With PBE+D3(BJ), we obtain for CuGaBr4 (space group P2/m, monoclinic) a ⟨dNN⟩ (Br site, 3-fold coordination) of 2.613 Å.